Calculated properties

BLYP predicts that In2Y3Sr (110) (Pmc21, no. 26) (4.7-Å-thick slab) has a calculated band gap of 0.00 eV.
r2SCAN gives Al2Ga2In2AsSb5 (P1, no. 1) a ΔHf of -0.26 eV atom⁻¹.
WC predicts that CdZnO4 (P21/c, no. 14) has an atomic volume of 11.0 Å^3/atom.
optB88-vdW predicts that an In_Ag center in AgNCO (P21/m, no. 11) (substituted fraction x = 1/8) (remark: doubtful: it includes the strain energy of another functional's geometry) has an energy of substitution of -0.57 eV.
r2SCAN gives a neutral Se vacancy (site 1 of 3) in BaAg2GeSSe3 (P1) (32-atom cell, from the pure elements) a ΔEf of 1.90 eV.
PBEsol gives Cu5Mo (110) (P4/mmm, no. 123) (9.0-Å-thick slab) a calculated band gap of 0.00 eV.
MACE-MPA-0 (machine-learned potential) predicts that In4Ti5 (110) (I4/mmm, no. 139) (21.4-Å-thick slab) has a surface energy σ of 1.24 J m-2.
r2SCAN+rVV10 gives an ultrathin sheet of Ga2TeSe (C2/m, no. 12) (2-layer slab) an electron affinity (EA) of 3.95 eV.
HISS gives KLi2NiO2 (I4/mmm) a largest local spin magnetic moment μ_spin of 0.910 μB.
r2SCAN gives CoZr2Sc (Pnma, no. 62) a calculated band gap of 0.00 eV.
HSE06 gives Pb substituting for Ti in Ti2GaC MAX phase (P63/mmc) (1 in 16) a DOS near EF (about ±0.4 eV) of 0.250 states/eV per atom.
PBEsol predicts that BiIn2Ti5 (I4/mmm, no. 139) has a DOS near EF (about ±0.2 eV) of 0.898 states/eV per atom, a G_Hill of 58.46 GPa, an aggregate Young's modulus Y (VRH) of 149.8 GPa, an elastic constant C11 of 158.1 GPa, an elastic constant C12 of 100.5 GPa and an elastic constant C13 of 88.42 GPa.
HSE06 gives PtRb2Te2 (100) (Immm, no. 71) (4.0-Å-thick slab) (remark: doubtful: it includes the strain energy of another functional's geometry) a surface energy σ of 0.49 J m-2.
r2SCAN gives a Hf_Ca center in IrLaCa (Pnma, no. 62) (substituted fraction x = 1/8) an energy of substitution of 0.52 eV.
MS-PBEl predicts that a neutral v_W center (site 3 of 3) in MoW3O8 (Cm, no. 8) (36-atom simulation cell) has a DOS near EF (about ±0.4 eV) of 0.142 states/eV per atom.
PET-OMAD-S (machine-learned potential) gives Sn substituting for Sb (site 1 of 3) in Ba2AgZn3Sb4 (C222) (1 in 12) (remark: doubtful) an energy of substitution of 0.11 eV.
r2SCAN predicts that manganese hexafluorotitanate (Fm-3m, no. 225) has a largest local spin magnetic moment μ_spin of 4.404 μB.
PBEsol predicts that Cs2IBr3 (Cm) has a bulk modulus B of 9 GPa.
PBEsol predicts that PdZnPu (Imma, no. 74) has a magnetic moment per atom of 1.93 μB/atom.
SevenNet-l3i5 (machine-learned potential) gives a Mg_Zn center in InZnLa (P63mc, no. 186) (substituted fraction x = 1/8) an energy of substitution of 0.32 eV.
r2SCAN+D3(BJ) gives an Y_Hf center in a sheet of HfTeSe4 (with 25% yttrium) a work function Φ of 6.01 eV.
HSE06 gives a (001) slab of AlPd2 (t ≈ 15 Å, outermost Pd atoms replaced with Au) (remark: doubtful) a work function Φ of 4.82 eV.
HSE06 gives the (010) surface of Hg3Se2Te (Cc) (6.7 Å film) a calculated min. direct gap of 1.433 eV.
HSE06 predicts that cesium tetrabromogallate (100) (Pnma, no. 62) (12.2-Å-thick slab) has a calculated min. direct gap of 4.871 eV.